Calculated properties

Q: What does r²SCAN give for Ag$_{2}$CdSiS$_{4}$ in I-42m?
A: The hole mass (harmonic mean over directions) is 0.977 m_e, the shear modulus (Hill average) is 16.73 GPa, the Young's modulus (Hill average) is 46.17 GPa, the elastic constant C11 is 79.42 GPa and the elastic constant C12 is 58.00 GPa.

Q: What does MS1 give for Rb$_{2}$HgF$_{6}$ in Fm-3m (uniaxial strain ∥ [001]: -1.6%)?
A: The computed band gap is 0.00 eV.